Simulation summary

Formula & Symmetry & Theory & Calculated min. direct gap (incl. SOC) [eV] \\
\hline
LaPb$_2$RbCl$_8$ & Pmmm, no. 47 & r2SCAN+rVV10 & 3.29 \\
SnHgK$_2$O$_4$ & C2, no. 5 & r²SCAN & 2.37 \\
Y$_2$TlRbS$_4$ & P-6m2, no. 187 & r2SCAN+rVV10 & 3.06 \\
ThLa$_2$CaN$_4$ & I4/mmm, no. 139 & r²SCAN & 0.35 \\
LiIBr5 & P-1 & r2SCAN+rVV10 & 1.64 \\
PtSO$_4$ (platinum(II) sulfate) & C2/c, no. 15 & r²SCAN & 2.09 \\
Au$_2$S (digold sulfide) & Pn-3m, no. 224 & r²SCAN & 2.00 \\
Pb$_2$AgNaI$_6$ & R3, no. 146 & r2SCAN+rVV10 & 1.69 \\
Sn$_2$OF$_2$ & P2$_1$/m, no. 11 & r2SCAN+rVV10 & 3.04 \\
CaTe$_2$F$_{10}$ & C2/c, no. 15 & r2SCAN+rVV10 & 5.84 \\
tetragonal Rb2TeBr6 & I4/m & r2SCAN+rVV10 & 2.32 \\
Nb$_2$PaKO$_8$ & P-3m1, no. 164 & r²SCAN & 3.68 \\
LuRb$_3$Sb$_2$O$_6$ & P-3m1, no. 164 & r²SCAN & 3.30 \\
Ag$_2$KCs$_3$Sb$_2$ & Pm, no. 6 & r2SCAN+rVV10 & 1.32 \\
PbRb$_2$Br$_3$Cl & Immm, no. 71 & r2SCAN+rVV10 & 1.72 \\
Na4SrSb2 & R-3m & r2SCAN+rVV10 & 1.18 \\